Computed values

Q: What does rev-vdW-DF2 give for Si/Ti-terminated TiSi(210) with one Si atom 5.0 Å below the surface replaced by Mo (axes b < c < a)?
A: The z(Mo) − z(top atoms of clean surface) is -4.72 Å, the Mo offset from the lattice site is 0.40 Å, the Mo–Ti nearest-neighbour distance is 2.50 Å, the Mo–Si nearest-neighbour distance is 2.54 Å, the Bader charge on Mo is -0.79 e and the maximum host-atom displacement is 0.32 Å.

Task: estimate the rev-vdW-DF2 result for Mo substituting for one Si atom in the top layer of the Ni/Si-terminated NiSi(010) surface (axes b < a < c).
Answer: z(Mo) − z(top atoms of clean surface) 0.14 Å, Mo offset from the lattice site 0.42 Å, Mo–Ni nearest-neighbour distance 2.42 Å, Mo–Si nearest-neighbour distance 2.65 Å, Bader charge on Mo 0.52 e and maximum host-atom displacement 0.29 Å